Computed values

Compound; Space group; System; Functional; Remark; ΔEf [eV]
Y3ScO6; Cmc21; neutral F interstitial, 40-atom cell, from the pure elements; PBEsol; -; -0.92
Sr2Pd2Zn3; C2/m; neutral V_Zn defect (4-fold site), 28-atom supercell, referenced to the pure elements; MACE-MPA-0 (machine-learned potential); -; 1.35
KAcSeTe; R3m; neutral Se-on-Te antisite, 28-atom cell, from the pure elements; SCAN+rVV10; doubtful: it includes the strain energy of another functional's geometry; -0.68
LaScNiP2; P63mc; neutral V_La defect, 30-atom supercell, referenced to the pure elements; HSE06; doubtful: it includes the strain energy of another functional's geometry; 6.09